DFT results

tetragonal Y3PdMg2 (P4/mmm, No. 123) by PBEsol → optical reflectivity at a wavelength of 589 nm 51.63 %, refractive index n (λ = 589 nm) 2.304, k at 589 nm 2.853, refractive index n (λ = 193 nm) 0.961, k at 193 nm 2.086
trigonal ZnAl2GeO6 (P-3m1, No. 164) by SOGGA → optical reflectivity at a wavelength of 589 nm 9.624 %, refractive index n (λ = 589 nm) 1.899, k at 589 nm 0.033, refractive index n (λ = 193 nm) 2.113, k at 193 nm 0.423
monoclinic As2SSe2 (C2/m, No. 12), pressurized to 2 GPa by LDA → optical reflectivity at a wavelength of 589 nm 52.94 %, refractive index n (λ = 589 nm) 5.034, refractive index n (λ = 193 nm) 1.029, k at 193 nm 1.938; vs experimental value: As2SSe2 (amorphous) at ambient pressure: refractive index = 2.7 (at 1550 nm)
hexagonal vanadium digermanide (P6222, No. 180) by r2SCAN → optical reflectivity at a wavelength of 589 nm 53.17 %, refractive index n (λ = 589 nm) 4.017, refractive index n (λ = 193 nm) 1.509, k at 193 nm 3.457
Nb (Im-3m), +0.8% biaxial strain in the (110) plane by PBEsol → optical reflectivity at a wavelength of 589 nm 55.69 %, k at 589 nm 3.317, refractive index n (λ = 193 nm) 0.733, k at 193 nm 2.715; vs experimental value: unstrained Nb (Im-3m): refractive index = 2.89 (at 506 nm)
tetragonal Al4N2AsSb (P-4m2, No. 115), at the lattice parameters of Ga4N2AsSb by PBEsol (remark: doubtful) → optical reflectivity at a wavelength of 589 nm 17.58 %, refractive index n (λ = 589 nm) 1.937
Pt2Si3 (P63/mmc), +1% uniaxial strain along [11-20] by PBEsol → optical reflectivity at a wavelength of 589 nm 48.51 %, refractive index n (λ = 589 nm) 2.975, k at 589 nm 2.704, k at 193 nm 2.055
monoclinic Cd5HgO6 (C2/m, No. 12) by r2SCAN → optical reflectivity at a wavelength of 589 nm 21.71 %, refractive index n (λ = 589 nm) 2.646, k at 589 nm 0.475, refractive index n (λ = 193 nm) 1.918, k at 193 nm 1.048